DFT results

Within r2SCAN+rVV10, polar o-ZrO2 with 12.5% of the cations replaced by La and 3.12% of the O sites left vacant as compensation (Zr28La4O62 SQS supercell, one configuration, matched to the polar phase's (001) plane at -2% biaxial strain, own lowest-energy orientation) (remark: the best-oriented polar phase is strongly distorted) is found to have an average Bader charge of La of 2.15 e, an average Bader charge of Zr of 2.68 e and an average Bader charge of O of -1.35 e. Within r2SCAN+rVV10, La,Ta co-doped antipolar orthorhombic Pbca ZrO2 with 6.25% La and 6.25% Ta on the cation sites (Zr28La2Ta2O64 SQS supercell, one configuration, matched to the polar phase's (001) plane at 0% biaxial strain, own lowest-energy orientation) is found to have an average Bader charge of La of 2.15 e, an average Bader charge of Zr of 2.69 e, an average Bader charge of Ta of 3.04 e and an average Bader charge of O of -1.34 e. Within r2SCAN+rVV10, polar orthorhombic (Pca21) HfO2 with La on 12.5% of the cation sites and compensating vacancies on 3.12% of the O sites (clamped to the polar phase's (001) plane at +2% biaxial strain, in its own lowest orientation, one quasi-random Hf28La4O62 cell) is found to have an average Bader charge of La of 2.16 e, an average Bader charge of Hf of 2.72 e and an average Bader charge of O of -1.37 e. Within r2SCAN+rVV10, non-polar orthorhombic (Pbcn) HfO2 with La on 6.25% of the cation sites and compensating vacancies on 1.56% of the O sites, with the dopants filling adjacent cation planes in turn, normal to the polar phase's b axis (variable-cell relaxation to zero stress, Hf30La2O63 supercell) is found to have an average Bader charge of La of 2.17 e, an average Bader charge of Hf of 2.73 e and an average Bader charge of O of -1.37 e. La/P co-doped tetragonal HfO2 (P42/nmc) with 6.25% La and 6.25% P on the cation sites (cell and ions relaxed to zero stress, single Hf28La2P2O64 SQS cell) was studied in r2SCAN+rVV10 (remark: the tetragonal cell is distorted, and is tetragonal only on average), where its average Bader charge of La equals 2.17 e, its average Bader charge of Hf equals 2.73 e, its average Bader charge of P equals 3.88 e and its average Bader charge of O equals -1.39 e. polar orthorhombic (Pca2_1) ZrO2, La on 3.12% of cation sites, Sc on 3.12% of cation sites, compensating O vacancies on 1.56% of O sites (cell and ions relaxed to zero stress, single Zr30LaScO63 SQS cell) was studied in r2SCAN+rVV10, where its average Bader charge of La equals 2.12 e, its average Bader charge of Zr equals 2.68 e, its average Bader charge of Sc equals 2.14 e and its average Bader charge of O equals -1.35 e. polar orthorhombic (Pca21) HfO2 with La on 6.25% of the cation sites and V on 6.25% of the cation sites (stress-free, one quasi-random Hf28La2V2O64 cell) was studied in r2SCAN+rVV10, where its average Bader charge of La equals 2.15 e, its average Bader charge of Hf equals 2.73 e, its average Bader charge of V equals 2.35 e and its average Bader charge of O equals -1.33 e.